DFT results

formula & space group & system & method & remark & result \\
\hline
substitutional Pb at the Σ5(210)[001] symmetric tilt grain boundary in fcc Cu & - & 0 K tensile test normal to the GB at fixed cross section, one Pb solute per 0.14 nm² of GB, bicrystal model with 30 sites, 3.6 Å smallest width and 12 Å GB spacing, elongation relative to the clean bicrystal, tension positive & RPBE & - & σ$_{n}$ at ε = 0% -11.0 GPa; σ$_{n}$ at ε = 3% -5.7 GPa; σ$_{n}$ at ε = 6% -1.4 GPa; σ$_{n}$ at ε = 9% 1.9 GPa; σ$_{n}$ at ε = 12% 4.1 GPa; σ$_{n}$ at ε = 15% 5.3 GPa \\
bare Ir(111) & - & C atom (bonded to H and 2 C, and to Ir of the surface; C-C 1.44 to 1.45 Å, C-surface Ir 2.34 Å) of intact adsorbed CoCp2, coverage 0.98 per nm² & RPBE ΔSCF on r2SCAN+rVV10 geometries & not checked against measurements; partly dissociated, with a bond stretched by over 18% & C 1s chemical shift from carbon bonded to 4 H in the free CH$_{4}$ molecule, vacuum-referenced by adding the adsorbate-free surface's work function -1.23 eV \\
a-Al$_{2}$O$_{3}$ with a surface OH coverage of 7.2 per nm² & - & (ethylcyclopentadienyl)(pyrrolyl)ruthenium adsorbed, cell footprint 1.11 nm² & transition-state theory on optB88-vdW//r2SCAN+rVV10 & not checked against measurements; one patch of a glass that a learned potential made; the slab has a lower form & activation energy for molecular desorption from the Arrhenius equation at 250 °C 2.05 eV; lg(k$_{des}$/s⁻¹), molecular desorption, T = 150 °C -5.4; lg(k$_{des}$/s⁻¹), molecular desorption, T = 250 °C -0.7; lg(k$_{des}$/s⁻¹), molecular desorption, T = 350 °C 2.4; lg(k$_{des}$/s⁻¹), molecular desorption, T = 450 °C 4.7 \\
OH-terminated α-cristobalite SiO$_{2}$(101), 4.9 single SiOH/nm² & - & reaction O-SiH(NMe2)2* → O-SiH2(NMe2)* + MeN=CH2 (β-hydride elimination; following O-H* + SiH(NMe2)3 → O-SiH(NMe2)2* + HNMe2; the grafted Si is bonded to one O of the surface), cell cross-section 1.63 nm² parallel to the surface & ωB97M-V//r2SCAN+rVV10 & not checked against measurements; a lower path may exist & activation energy 3.26 eV; reverse barrier height with respect to the products in their adsorbed state 1.63 eV \\
oxygen vacancy with 2 incorporated hydrogen atoms near the interface of amorphous HfO$_{2}$ on amorphous In$_{2}$O$_{3}$ & - & z = 6.5 Å into amorphous In$_{2}$O$_{3}$, with z = 0 at interface 1 & r2SCAN & one site in one model; the passivant doesn't stay bonded at the defect; this method missed its lab check & O-H bond length, charge state +4 0.966 Å; harmonic-approximation O-H stretch wavenumber ν̃ at q = +4 3732 1/cm; O-H stretch wavenumber with anharmonic correction, charge +4 3551 1/cm; harmonic O-D stretch wavenumber at charge state +4 2717 1/cm; anharmonic ν(O-D), q = +4 2620 1/cm \\
amorphous indium zinc oxide with an atomic In:Zn ratio of 1:1 & - & In atom (neighbours O at 2.08, 2.15, 2.16 and 2.19 Å; H at 1.85 Å; nearest metal Zn at 2.97 Å; 1.85 Å from the defect) at an O vacancy holding two H (charge +2; as one H on metal and a hydroxyl; the missing O was bonded to 2 In and 1 Zn; nearest metals Zn at 1.9 Å, In at 2.0 Å, In at 2.3 Å, In at 3.2 Å and In at 3.4 Å) & LAK ΔSCF on r2SCAN geometries & not checked against measurements; a learned potential made the glass; without the cell's charged background, about 0.2 eV higher per unit of positive charge & In 3d chemical shift in binding energy, referenced to the average of all In sites in the defect-free film 0.47 eV \\
cuprite cuprous oxide & - & N$_{\mathrm{O}}$ center, charge -1, atom: O with 4 Cu at 1.83 to 1.87 Å, 3.7 Å from the defect & r2SCAN & - & O Bader charge q (ground state) -1.11 e; shift in the QTAIM atomic charge of O from its value in the defect-free crystal -0.01 e \\
ruthenium & #194 & In_Ru at an edge ⟨a⟩ dislocation with a prismatic glide plane, b = 1/3⟨11-20⟩, line direction [0001], slip plane (1$\bar{1}$00), one defect per 8.5 Å of dislocation line & PBEsol & the same calculation in r2SCAN missed its lab check in other metals & binding energy to the dislocation (positive = attractive) 2.09 eV \\